Calculated properties

r²SCAN+rVV10 run on TiCo4Al5 (space group No. 123), Co-site Pd (PdCo) (site 2 of 2), 1 out of 16 finished: density of states within about 0.4 eV of the Fermi level = 0.509 states/eV per atom
PET-MAD-S 1.6 (machine-learned potential) run on MgCd2SSe2 (space group No. 44) finished: lowest optical phonon at the zone centre (negative if imaginary) = 45.79 cm⁻¹
SevenNet-l3i5 (machine-learned potential) run on BaIrRhB2 (space group I-4m2) (remark: without LO-TO splitting) finished: highest zone-center phonon frequency = 560 cm⁻¹
r2SCAN run on Ti5Pd3(110) (space group No. 123), film thickness 8.2 Å finished: surface energy = 2.01 J/m²
r2SCAN run on HfPdNi(100) (space group No. 107), film thickness 8.2 Å finished: work function = 3.97 eV
MACE-MPA-0 (machine-learned potential) run on SrAl4O7 (strontium dialuminate) (space group No. 15), Al-site Sb (SbAl) (site 2 of 2), 1 out of 16 finished: substitution energy = 5.40 eV
r2SCAN run on HgZn4S2Te3 (space group Cm), neutral S-on-Te antisite (next to 1 Hg and 3 Zn), 30-atom cell, from the pure elements finished: formation energy = -0.56 eV
r2SCAN run on titanite-type CaGe2O5 (space group No. 15), Ge-site Te (TeGe) (4-fold site), 1 out of 8 finished: calculated widest gap near the Fermi level = 2.667 eV, calculated gap between filled and empty levels = 2.667 eV